{"compound": "ordered CdTe₀.₂₅S₀.₇₅", "space_group": "I4̄2m, no. 121", "method": "r2SCAN+rVV10", "density [g/cm³]": 5.15, "energy above competing phases [meV/atom]": 23, "cohesive energy [eV/atom]": 2.83}
{"compound": "YIn(PO₄)₂", "space_group": "I4̄m2, no. 119", "method": "G0W0@r2SCAN", "calculated band gap by G0W0 [eV]": 6.51}
{"compound": "CaGeF₆", "space_group": "Fm3̄m, no. 225", "method": "r²SCAN", "energy of formation [eV per atom]": -3.29}
{"compound": "PrGeBi", "space_group": "Cmcm, no. 63", "system": "(111) surface plane", "method": "r2SCAN+rVV10", "work function [eV]": 3.80}
{"compound": "SrCu₂Ga₃", "space_group": "Cmcm, no. 63", "method": "r2SCAN+rVV10", "volume [Å³ per atom]": 17.6}
{"compound": "ScTi₂PtN", "space_group": "Cmcm, no. 63", "method": "r²SCAN", "density [g/cm³]": 7.99, "energy above competing phases [meV/atom]": 148, "cohesive energy [eV/atom]": 6.06, "states at Fermi level [per eV per atom]": 0.55}
{"compound": "Sr₂MoO₅", "space_group": "P1, no. 1", "method": "r2SCAN+U", "energy of a vacancy of O in a face [eV]": 3.84}
{"compound": "wolframite-type MnMoO4", "space_group": "P2/c", "method": "r2SCAN+U+rVV10", "hole mass in the lightest direction [mₑ]": 2.31, "hole mass in the heaviest direction [mₑ]": 33.41, "distance from the holes' edge to the other spin's [eV]": 0.00, "holes' distance to the next band at their edge [eV]": 0.18}
{"compound": "orthorhombic potassium magnesium chloride", "method": "HSE06", "calculated band gap [eV]": 6.27}
{"compound": "CdSnAsP", "space_group": "I2₁2₁2₁, no. 24", "system": "point defect Fᵢ", "method": "the study of a defect (r2SCAN+rVV10, against HSE06's band edges)", "defect's formation energy in mid-gap, under the growth that favours it [eV]": 1.01, "interstitial's formation energy in mid-gap, from its element [eV]": -2.59}
{"compound": "Dy3Se4", "space_group": "I-43d", "system": "(111) surface", "method": "r2SCAN+rVV10", "remark": "perhaps lowered by a distortion", "surface energy [J/m²]": 0.76}
{"compound": "Ba₂YCoO₅", "space_group": "P2₁/c, no. 14", "method": "r²SCAN", "density [g/cm³]": 5.60, "energy above competing phases [meV/atom]": 3, "cohesive energy [eV/atom]": 5.77}
{"compound": "Pr₄OsAg", "space_group": "F4̄3m, no. 216", "method": "r2SCAN+rVV10", "energy of formation [eV per atom]": -0.12}
{"compound": "CaNbN2", "space_group": "R-3m", "system": "(10-14) surface", "method": "GGA-PBEsol", "surface energy [J/m²]": 0.93}
{"compound": "Li₂Ga₃SbO₈", "space_group": "R3̄m, no. 166", "system": "(112̄3) surface plane", "method": "r²SCAN", "remark": "may be polar", "surface energy [J/m²]": 1.38}
{"compound": "MoPt₂", "space_group": "Immm, no. 71", "system": "(015) surface plane", "method": "r²SCAN", "surface energy [J/m²]": 2.54}